With LAK on r2SCAN geometries, we obtain for an In atom (bonded to 5 O; 3.95 Å from the defect) at interstitial H (charge -1; as a hydroxyl; nearest metals Ga at 2.4 Å, Zn at 2.8 Å, In at 2.9 Å, Ga at 3.0 Å and Ga at 3.2 Å) in low-density a-InGaZnO₄ model with ρ = 5.24 g·cm⁻³ (remark: such values missed their lab check, which had only other elements; a learned potential made the glass; it may ionize in a larger cell; metals trap two of the electrons, and in HSE06 such forms are almost never as stable as charge +1; includes a lasting rearrangement of the glass) a ¹¹⁵In C_Q of -225 MHz. Calculations on an In atom (bonded to 4 O; to 5 O without the defect; 2.72 Å from the defect) at interstitial H (charge -1; as H on metal; nearest metals In at 1.9 Å, In at 1.9 Å, In at 2.7 Å, In at 2.7 Å and In at 3.4 Å) in amorphous In2O3 with LAK on r2SCAN geometries (remark: such values missed their lab check, which had only other elements; a learned potential made the glass; usually not the lowest form at this charge; includes a lasting rearrangement of the glass; the sign means little, as η is near 1) yield a ¹¹⁵In C_Q of 276 MHz. With DFT-r2SCAN, we obtain for an In atom (neighbours O at 2.08, 2.12, 2.14, 2.18, 2.38 and 2.49 Å; nearest metal Ga at 3.06 Å; 2.59 Å from the defect) at interstitial H (charge +1; as a hydroxyl; nearest metals Zn at 2.6 Å, In at 2.6 Å, In at 2.6 Å, Zn at 3.0 Å and Ga at 3.0 Å) in amorphous In-Ga-Zn oxide (In:Ga:Zn = 2:1:1) (remark: such values missed their lab check, which had only other elements; a learned potential made the glass) a ¹¹⁵In C_Q of 290 MHz and a ηQ of 0.56. Calculations on an In atom (bonded to 5 O; 3.37 Å from the defect) at an O vacancy holding one H (charge -1; as H on metal; the missing O was bonded to 3 In and 1 Ga; nearest metals In at 1.6 Å, In at 1.7 Å, In at 2.5 Å, In at 3.3 Å and In at 3.4 Å) in a-InGaZnO (In:Ga:Zn = 4:1:1) with HSE06 on r2SCAN geometries (remark: such values missed their lab check, which had only other elements; a learned potential made the glass; it may ionize in a larger cell; metals trap two of the electrons, and in HSE06 such forms are almost never as stable as charge +1) yield a ¹¹⁵In C_Q of 187 MHz. Calculations on an In atom (bonded to 6 O; 3.69 Å from the defect) at an O vacancy holding two H (charge +2; as one H on metal and a hydroxyl; the missing O was bonded to 2 In and 1 Zn; nearest metals In at 1.9 Å, Zn at 2.3 Å, In at 2.6 Å, Ga at 2.9 Å and Ga at 3.3 Å) in a-InGaZnO (In:Ga:Zn = 3:2:1) with HSE06 on r2SCAN geometries (remark: such values missed their lab check, which had only other elements; a learned potential made the glass) yield a ¹¹⁵In C_Q of -163 MHz. With DFT-r2SCAN, we obtain for an In atom (bonded to 5 O; 2.84 Å from the defect) at interstitial H (charge +1; as a hydroxyl; nearest metals In at 2.7 Å, In at 2.7 Å, In at 2.8 Å, In at 2.8 Å and In at 2.9 Å) in a-InGaZnO (In:Ga:Zn = 10:1:1) (remark: such values missed their lab check, which had only other elements; a learned potential made the glass) a ¹¹⁵In C_Q of 193 MHz and a ηQ of 0.38. With DFT-r2SCAN, we obtain for an In atom (bonded to 5 O and 1 H; to 6 O without the defect; 1.89 Å from the defect) at an O vacancy holding one H (charge +1; as H on metal; the missing O was bonded to 2 In and 1 Ga; nearest metals Ga at 1.7 Å, In at 2.1 Å, In at 3.3 Å, In at 3.5 Å and Ga at 3.6 Å) in a-InGaZnO (In:Ga:Zn = 2:3:1) (remark: such values missed their lab check, which had only other elements; a learned potential made the glass) a ¹¹⁵In C_Q of -189 MHz and a ηQ of 0.18.